Within MACE-MPA-0 (machine-learned potential), trigonal BaSr2V3O9 in P-3m1, No. 164 (remark: doubtful: the cell and its end members may not have kept one structure) is found to have an energy of mixing from BaVO3 and SrVO3 in the Pm-3m structure of 3.222 meV/atom.